Simulation summary

Task: estimate the GW (G0W0 from PBE) result for CaC2-type barium dioxide (+2% uniaxial deformation along [100]).
Answer: computed smallest direct gap 3.831 eV